Calculated properties

Within r2SCAN meta-GGA, monoclinic Sc1 Se3 Ti1 [C2/m] is found to have a ⟨V_Bader⟩(Sc) of 10.6 Å3, a ⟨V_Bader⟩(Ti) of 10.5 Å3 and a ⟨V_Bader⟩(Se) of 30.8 Å3.